{"formula": "Ni2ZrTe3", "sg": "P21/m", "xc": "r²SCAN+rVV10", "average volume per atom [Å³/atom]": 24}
{"formula": "BiCoO3", "sg": "Pnma", "xc": "r2SCAN meta-GGA", "width of the magnon spectrum [meV]": 91}
{"formula": "B2Hf3Ru5", "sg": "P4/mbm, #127", "xc": "r2SCAN meta-GGA", "product of resistivity and electron mean free path along the least favourable axis [×10⁻¹⁶ Ω m²]": 18.2}
{"formula": "C12H10Br4", "sg": "P-1, #2", "xc": "r²SCAN+rVV10", "hydrostatic pressure coefficient of the energy gap [meV/GPa]": -99.6, "calculated V(dE_g/dV) [eV]": 1.14, "calculated direct band gap deformation potential ∂Eg,dir/∂ln V [eV]": 0.29, "bulk modulus −V(∂P/∂V) [GPa]": 11.4}
{"formula": "AgBi2TaO6", "sg": "P21/c", "xc": "r2SCAN meta-GGA", "density of states effective mass for electrons [mₑ]": 0.49, "effective density of states in the conduction band at 300 K [cm^-3]": 8.5e+18, "gap to the next-higher conduction band [eV]": 0.90, "hole effective mass mp* [mₑ]": 1.2, "DOS effective mass m*_DOS (holes) [mₑ]": 2.0, "effective density of states in the valence band at 300 K [cm^-3]": 7.3e+19}
{"formula": "MnO3S", "sg": "P2_1/c, #14", "xc": "r²SCAN+U shifted to the HSE06 gap", "RI (long-wavelength limit)": 1.75, "high-frequency dielectric constant ε∞": 3.06, "index of refraction at 589 nm": 1.77, "Δn(λ → ∞)": 0.071, "Δn(589 nm)": 0.075, "Vd": 45}
{"formula": "Zr4MoPd3", "sg": "P4/mmm", "xc": "r2SCAN meta-GGA", "calculated energy band gap [eV]": 0.0}
{"formula": "Ga7Li2", "sg": "Cm, #8", "xc": "r²SCAN shifted to the HSE06 gap", "calculated E_onset − Eg [eV]": 0.59, "photon energy hν at the 10 per micron onset of direct absorption [eV]": 1.24, "α_dir(589 nm) [per μm]": 59, "ideal solar cell efficiency η (thickness L = 0.5 μm, direct absorption) [%]": 4.5}